First-principles data

film of GaP(111)B on AlP(111)A, coincidence cell 3 by r2SCAN+rVV10 with HSE06 band edges -> valence band offset ΔEv (positive if lower in AlP) 0.689 eV, conduction band offset ΔEc (positive if lower in AlP) 0.637 eV [experiment: the interface of AlP with GaP (zincblende): valence band offset 0.55 eV (GaP's edge is the higher)]
film of hexagonal MoS2(0001) on CaF2(111) by r2SCAN+rVV10 with HSE06 band edges -> valence band offset ΔEv (positive if lower in CaF2) 3.85 eV, conduction band offset ΔEc (positive if lower in CaF2) -4.20 eV
Immm CsS(010) on P63/mmc WSe2(0001), fit 2 by r2SCAN+rVV10 with HSE06 band edges -> valence band offset ΔEv (positive if lower in WSe2) 0.615 eV, conduction band offset ΔEc (positive if lower in WSe2) 1.90 eV
Fm-3m PbSe(110) on P21/c Sr2B2O5(001) by r2SCAN+rVV10 with HSE06 band edges -> valence band offset ΔEv (positive if lower in Sr2B2O5) 3.01 eV, conduction band offset ΔEc (positive if lower in Sr2B2O5) -2.85 eV
film of Bi2S3(100) on Ca3WO6(010) by r2SCAN+rVV10 with HSE06 band edges -> valence band offset ΔEv (positive if lower in Ca3WO6) 1.34 eV, conduction band offset ΔEc (positive if lower in Ca3WO6) -1.65 eV
film of tetragonal ZrO2(001) on MgPdF6(01-12) by r2SCAN+rVV10 with HSE06 band edges -> valence band offset ΔEv (positive if lower in MgPdF6) 1.78 eV, conduction band offset ΔEc (positive if lower in MgPdF6) 3.24 eV
Fm-3m CaS(100) on F-43m BeSe(110) by r2SCAN+rVV10 with HSE06 band edges -> valence band offset ΔEv (positive if lower in BeSe) 0.0221 eV, conduction band offset ΔEc (positive if lower in BeSe) 0.0819 eV
P-31m BaSb2O6(10-11) on Pbcn BiVO4(010) by r2SCAN+rVV10 with HSE06 band edges -> valence band offset ΔEv (positive if lower in BiVO4) -0.860 eV, conduction band offset ΔEc (positive if lower in BiVO4) 0.456 eV
film of SrO(100) on tetragonal HfO2(001) by r2SCAN+rVV10 with HSE06 band edges -> valence band offset ΔEv (positive if lower in HfO2) 2.46 eV, conduction band offset ΔEc (positive if lower in HfO2) 0.928 eV
film of Cs2PtCl6(110) on PbF2(110), coincidence cell 2 by r2SCAN+rVV10 with HSE06 band edges -> valence band offset ΔEv (positive if lower in PbF2) -0.494 eV, conduction band offset ΔEc (positive if lower in PbF2) -2.77 eV
film of RuSb2(110) on ZrSe3(001), coincidence cell 2 by r2SCAN+rVV10 with HSE06 band edges -> valence band offset ΔEv (positive if lower in ZrSe3) -0.126 eV, conduction band offset ΔEc (positive if lower in ZrSe3) -0.551 eV
film of LiI(100) on SrTiO3(100) by r2SCAN+rVV10 with HSE06 band edges -> valence band offset ΔEv (positive if lower in SrTiO3) 1.78 eV, conduction band offset ΔEc (positive if lower in SrTiO3) 3.41 eV
film of Bi2Se3(0001) on BaMg2As2(0001) by r2SCAN+rVV10 with HSE06 band edges -> valence band offset ΔEv (positive if lower in BaMg2As2) -1.08 eV, conduction band offset ΔEc (positive if lower in BaMg2As2) -2.44 eV
Fddd BaAu2P4(111) on I-42d CuInSe2(103) by r2SCAN+rVV10 with HSE06 band edges -> valence band offset ΔEv (positive if lower in CuInSe2) 0.337 eV, conduction band offset ΔEc (positive if lower in CuInSe2) 0.362 eV
film of trigonal SiO2(01-11) on RuSi(110) by r2SCAN+rVV10 with HSE06 band edges -> valence band offset ΔEv (positive if lower in RuSi) -4.03 eV, conduction band offset ΔEc (positive if lower in RuSi) 3.14 eV
Pbam Bi2Al4O9(001) on Pm-3m SrTiO3(100), fit 2 by r2SCAN+rVV10 with HSE06 band edges -> valence band offset ΔEv (positive if lower in SrTiO3) 0.0748 eV, conduction band offset ΔEc (positive if lower in SrTiO3) 0.599 eV
film of tetragonal HfO2(100) on HfSiO4(101) by r2SCAN+rVV10 with HSE06 band edges -> valence band offset ΔEv (positive if lower in HfSiO4) 0.337 eV, conduction band offset ΔEc (positive if lower in HfSiO4) -0.649 eV
P4/nmm SrHBr(001) on I-42d AgInSe2(101) by r2SCAN+rVV10 with HSE06 band edges -> valence band offset ΔEv (positive if lower in AgInSe2) -1.21 eV, conduction band offset ΔEc (positive if lower in AgInSe2) 2.68 eV
film of CaAl4O7(110) on RbAgO(110) by r2SCAN+rVV10 with HSE06 band edges -> valence band offset ΔEv (positive if lower in RbAgO) -0.295 eV, conduction band offset ΔEc (positive if lower in RbAgO) 2.70 eV
film of Sb2Te3(0001) on AgGaTe2(101) by r2SCAN+rVV10 with HSE06 band edges -> valence band offset ΔEv (positive if lower in AgGaTe2) 0.0630 eV, conduction band offset ΔEc (positive if lower in AgGaTe2) -0.784 eV
film of Bi2O2Te(101) on trigonal La2O3(0001), coincidence cell 2 by r2SCAN+rVV10 with HSE06 band edges -> valence band offset ΔEv (positive if lower in La2O3) 1.66 eV, conduction band offset ΔEc (positive if lower in La2O3) -3.41 eV
film of InN(10-10) on trigonal La2O3(0001) by r2SCAN+rVV10 with HSE06 band edges -> valence band offset ΔEv (positive if lower in La2O3) 1.30 eV, conduction band offset ΔEc (positive if lower in La2O3) -3.29 eV
film of BaGeO3(001) on InGaAs2(001) [zincblende (100)] by r2SCAN+rVV10 with HSE06 band edges -> valence band offset ΔEv (positive if lower in InGaAs2) -3.76 eV, conduction band offset ΔEc (positive if lower in InGaAs2) 1.19 eV
film of RbLaS2(10-14) on TiCoSb(110) by r2SCAN+rVV10 with HSE06 band edges -> valence band offset ΔEv (positive if lower in TiCoSb) -2.19 eV, conduction band offset ΔEc (positive if lower in TiCoSb) -0.166 eV